DFT results

Compound; Symmetry; Functional; Result
Ag2CuSn; Pmn21; MACE-MPA-0 (machine-learned potential); "GH 17.67 GPa; polycrystalline Young's modulus (Hill) 49.11 GPa"
In2AlGaN4; Pm; CHGNet 0.3.0 (machine-learned potential); "GH 45.19 GPa; polycrystalline Young's modulus (Hill) 122.2 GPa; alloy formation enthalpy from the Pmn21 parent compounds InGaN2 and InAlN2 -2.893 meV/atom; Voigt-Reuss-Hill Poisson ratio ν_VRH 0.352; empirical Vickers hardness estimate 6.824 GPa; polycrystalline P-wave velocity 5.775 km s⁻¹"